First-principles data

## trigonal Fe3Mn6GeSi2 (P-3m1, no. 164), -0.75% biaxial strain in the (0001) plane
WC results
electronic density of states near the Fermi level (within about 0.4 eV): 0.923 states/eV per atom
spin polarisation near the Fermi level: 18.89 %
maximum local spin moment: 2.081 μB

## tetragonal intermetallic NbNi9Zn2 (P4/mmm, no. 123)
GGA-PBE results
remark: doubtful
electronic density of states near the Fermi level (within about 0.4 eV): 0.831 states/eV per atom
spin polarisation near the Fermi level: -29.65 %

## orthorhombic LiGaVS4 (lithium gallium vanadium sulfide) (Imma, no. 74), +3% biaxial strain in the (100) plane
GGA-PBE results
electronic density of states near the Fermi level (within about 0.4 eV): 0.427 states/eV per atom
spin polarisation near the Fermi level: 68.31 %
maximum local spin moment: 1.133 μB

## orthorhombic ordered TiGe0.5Si1.5 (C222, no. 21), -1.2% uniaxial strain along [001]
GGA-PBE results
electronic density of states near the Fermi level (within about 0.4 eV): 0.363 states/eV per atom
energy difference ΔE with respect to the unstrained lattice: 2.210 meV/atom
σ (uniaxial, tension positive): -3.595 GPa

## rhombohedral LiFe6Ge3Si (R3m, no. 160)
GGA-PBEsol results
electronic density of states near the Fermi level (within about 0.4 eV): 0.759 states/eV per atom
spin polarisation near the Fermi level: -38.49 %
maximum local spin moment: 1.879 μB

## Nb4AlC3 MAX phase, at 2 GPa
GGA-PBEsol results
electronic density of states near the Fermi level (within about 0.4 eV): 0.286 states/eV per atom

## WAl12 (Im-3)
GGA-PBE results
electronic density of states near the Fermi level (within about 0.4 eV): 0.324 states/eV per atom

## B2 MnZn (Pm-3m), -1.6% biaxial strain in the (001) plane
PW91 results
electronic density of states near the Fermi level (within about 0.4 eV): 0.621 states/eV per atom
maximum local spin moment: 3.354 μB
experiment: unstrained Mn0.50Zn0.50 (alloy, β1, CsCl type, Pm-3m): ordered moment 3.4 μB (for Mn, canted, total Mn moment, neutron diffraction)

## monoclinic ordered W0.75Mo0.25Te2 (Pm, no. 6), +3% biaxial strain in the (001) plane
PBE+D3(BJ) results
electronic density of states near the Fermi level (within about 0.4 eV): 0.349 states/eV per atom
energy difference ΔE with respect to the unstrained lattice: 21.30 meV/atom
avg. in-plane stress (+ = tension): 4.640 GPa

## monoclinic Hf2NbTi3C6 (hafnium niobium titanium carbide) (C2/m, no. 12), -1.2% biaxial strain in the (001) plane
WC results
electronic density of states near the Fermi level (within about 0.4 eV): 0.214 states/eV per atom

## Au2CuSn3 (Cm), -3% biaxial strain in the (010) plane
r²SCAN results
electronic density of states near the Fermi level (within about 0.4 eV): 0.342 states/eV per atom
avg. in-plane stress (+ = tension): -4.092 GPa

## monoclinic Sn2Si4C3Ge3 (Cm, no. 8), +2.4% biaxial strain in the (010) plane, other dimensions held
r²SCAN results
electronic density of states near the Fermi level (within about 0.4 eV): 0.162 states/eV per atom
energy difference ΔE with respect to the unstrained lattice: 16.05 meV/atom
avg. in-plane stress (+ = tension): 6.047 GPa